Task: estimate the scalar-relativistic MP2 result for the La–Re pair (neutral atoms, isolated) (lowest electronic state found, relative to the separated-atom limit) (remark: not checked against measurements; less sure, as one determinant describes the pair poorly).
Answer: V(r = 1 Å) 312.2 eV